Q: What does SOGGA give for As1 Ga1 In2 P1 Sb1 (space group Cm) (+3.38% shear strain between [100] and [010])?
A: The lowest zone-center optical phonon frequency (negative if imaginary) is 43.35 cm⁻¹.

Q: What does HSE06 give for As1 Na1 Te2 Zr2 (space group R-3m)?
A: The lowest zone-center optical phonon frequency (negative if imaginary) is 77.38 cm⁻¹.

Task: estimate the r²SCAN result for Au1 Cu4 Hf1 (space group F-43m) (at 2 GPa).
Answer: lowest zone-center optical phonon frequency (negative if imaginary) 105.6 cm⁻¹

Q: What does r²SCAN give for O2 Si1 (space group Cc) (+1.6% biaxial strain in the (010) plane)?
A: The lowest zone-center optical phonon frequency (negative if imaginary) is 35.37 cm⁻¹, the orientationally averaged electronic relative permittivity ε_r,∞ is 2.107 and the polarization-averaged long-wavelength refractive index is 1.452.
Experimentally, unstrained O2 Si1 (phase not stated) has an electronic permittivity of 2.3 (from n squared). Experimentally, unstrained O2 Si1 (tridymite, Cc) has a refractive index of 1.47 (at 589 nm, average over directions).

Task: estimate the r²SCAN+D3(BJ) result for LaFBrI (space group R3m).
Answer: lowest zone-center optical phonon frequency (negative if imaginary) 75.92 cm⁻¹

Task: estimate the AM05 result for rock-salt ScS (space group Fm-3m) (+3.6% uniaxial strain along [110]).
Answer: lowest zone-center optical phonon frequency (negative if imaginary) 304.3 cm⁻¹

Task: estimate the r²SCAN result for Ca1 F6 Ge1 (space group R-3m).
Answer: lowest zone-center optical phonon frequency (negative if imaginary) -53.65 cm⁻¹, orientationally averaged electronic relative permittivity ε_r,∞ 2.241, polarization-averaged long-wavelength refractive index 1.497 and birefringence (n_e − n_o) 0.031

Task: estimate the SevenNet-0 (machine-learned potential) result for Ir1 Pt10 Rh1 (space group I4/mmm) (at 4.5 GPa).
Answer: lowest zone-center optical phonon frequency (negative if imaginary) 44.26 cm⁻¹

Task: estimate the PBEsol result for Pt1 Sr2 Zn1 (space group R3m).
Answer: lowest zone-center optical phonon frequency (negative if imaginary) 76.43 cm⁻¹, ρ_ab (phonon-limited, 300 K) 16.79 uOhm cm, phonon contribution to the c-axis resistivity at 300 K 18.39 uOhm cm, total EPC strength λ 0.197 and electron mean free path at 300 K 12.90 nm

Task: estimate the r²SCAN result for Hf2Sn (space group I4/mmm).
Answer: lowest zone-center optical phonon frequency (negative if imaginary) 145.4 cm⁻¹, ρ_ab (phonon-limited, 300 K) 50.20 uOhm cm, phonon contribution to the c-axis resistivity at 300 K 24.50 uOhm cm, total EPC strength λ 0.241 and electron mean free path at 300 K 10.88 nm

Q: What does MACE-MPA-0 (machine-learned potential) give for Ba2 Cu1 Ge6 Ni1 (space group Amm2)?
A: The lowest zone-center optical phonon frequency (negative if imaginary) is 66.27 cm⁻¹.

Task: estimate the PET-OMat-S (machine-learned potential) result for ordered BeZn1.5Cd0.5SeTe2 (space group C2) (+2% uniaxial strain along [100], other dimensions held).
Answer: lowest zone-center optical phonon frequency (negative if imaginary) 40.14 cm⁻¹

Task: estimate the PBEsol result for Al1 As1 O6 Sr2 (space group Fm-3m) (-1% uniaxial strain along [111]).
Answer: lowest zone-center optical phonon frequency (negative if imaginary) 82.82 cm⁻¹, orientationally averaged electronic relative permittivity ε_r,∞ 4.170, polarization-averaged long-wavelength refractive index 2.042 and birefringence (n_e − n_o) -0.002

Task: estimate the r²SCAN result for Cd1 O1 (space group R3m).
Answer: lowest zone-center optical phonon frequency (negative if imaginary) 45.07 cm⁻¹, average κ_L at 300 K 11.61 W/m-K, phonon thermal conductivity κ_ph in the plane normal to c at 300 K 11.51 W/m-K, κ_ph ∥ c at 300 K 11.79 W/m-K and average lattice thermal conductivity of the isotopically pure crystal at 300 K 12.01 W/m-K

Task: estimate the r²SCAN result for F1 H2 K2 Na1 (space group Cm) (+1.2% biaxial strain in the (001) plane).
Answer: lowest zone-center optical phonon frequency (negative if imaginary) -62.47 cm⁻¹, orientationally averaged electronic relative permittivity ε_r,∞ 2.415 and polarization-averaged long-wavelength refractive index 1.554

Q: What does LDA give for P-Ti3AlC?
A: The lowest zone-center optical phonon frequency (negative if imaginary) is 226.3 cm⁻¹.